Crystal, Space group, Method, Result
InGaNpCl6, P42nm, r2SCAN+U, "Np 6d orbital occupancy per atom 2.1; Np 5f orbital occupancy per atom 3.8; neptunium 5f band centre (filled states only, valence band top at zero) -1.92 eV; Cl 3p orbital occupancy per atom 5.3; chlorine 3p band centre (filled states only, valence band top at zero) -2.85 eV"
Pd2HfGa, Pmmn, r²SCAN, Ga 4p orbital occupancy per atom 2.5; DOS-weighted average of E − EF over occupied Ga 4p states -3.32 eV
ScZrN2, P4/mmm, r²SCAN, Sc 3d orbital occupancy per atom 1.5; DOS-weighted average of E − EF over occupied Sc 3d states -4.12 eV; Zr 4d orbital occupancy per atom 2.3; DOS-weighted average of E − EF over occupied Zr 4d states -4.40 eV; N 2p orbital occupancy per atom 4.2; DOS-weighted average of E − EF over occupied N 2p states -4.74 eV
CaAl2Se4, P4/nbm, r2SCAN+rVV10, "Al 3p orbital occupancy per atom 1.7; Se 4p orbital occupancy per atom 4.8; selenium 4p band centre (filled states only, valence band top at zero) -1.95 eV"
Ti4CuAlN2, P-6m2, r²SCAN, N 2p orbital occupancy per atom 4.1; DOS-weighted average of E − EF over occupied N 2p states -5.49 eV
Ti8Si, I4/mmm, r²SCAN, Ti 3d orbital occupancy per atom 3.0; DOS-weighted average of E − EF over occupied Ti 3d states -1.27 eV; Si 3p orbital occupancy per atom 3.3; DOS-weighted average of E − EF over occupied Si 3p states -3.31 eV
La2Ni4Ge3P, P4mm, r²SCAN, Ge 4s orbital occupancy per atom 1.4; DOS-weighted average of E − EF over occupied Ge 4s states -9.02 eV; Ge 4p orbital occupancy per atom 3.0; DOS-weighted average of E − EF over occupied Ge 4p states -3.25 eV; P 3p orbital occupancy per atom 3.7; DOS-weighted average of E − EF over occupied P 3p states -4.26 eV
C16H20BrN, P21, r2SCAN+rVV10, "C 2p orbital occupancy per atom 2.9; carbon 2p band centre (filled states only, valence band top at zero) -4.44 eV; H 1s orbital occupancy per atom 0.7; hydrogen 1s band centre (filled states only, valence band top at zero) -4.85 eV; N 2p orbital occupancy per atom 3.6; nitrogen 2p band centre (filled states only, valence band top at zero) -3.17 eV"
ScVNi2Sn2, Pmn21, r²SCAN, "Sc 3d orbital occupancy per atom 1.9; scandium 3d band centre (filled states only, valence band top at zero) -1.77 eV; V 3d orbital occupancy per atom 3.9; vanadium 3d band centre (filled states only, valence band top at zero) -1.54 eV; Ni 3d orbital occupancy per atom 8.8; nickel 3d band centre (filled states only, valence band top at zero) -2.19 eV"
Sr2Pd2Ga, Fdd2, r²SCAN, Pd 4d orbital occupancy per atom 9.5; DOS-weighted average of E − EF over occupied Pd 4d states -2.99 eV; Ga 4s orbital occupancy per atom 1.4; DOS-weighted average of E − EF over occupied Ga 4s states -6.28 eV; Ga 4p orbital occupancy per atom 2.7; DOS-weighted average of E − EF over occupied Ga 4p states -2.03 eV
ThNi2B2C, I4/mmm, r²SCAN, B 2p orbital occupancy per atom 2.5; DOS-weighted average of E − EF over occupied B 2p states -4.64 eV; C 2p orbital occupancy per atom 3.2; DOS-weighted average of E − EF over occupied C 2p states -4.93 eV
HfFeRhGa, F-43m, r²SCAN, Hf 5d orbital occupancy per atom 3.0; DOS-weighted average of E − EF over occupied Hf 5d states -3.15 eV; Fe 3d orbital occupancy per atom 7.0; DOS-weighted average of E − EF over occupied Fe 3d states -1.65 eV; Rh 4d orbital occupancy per atom 8.3; DOS-weighted average of E − EF over occupied Rh 4d states -3.51 eV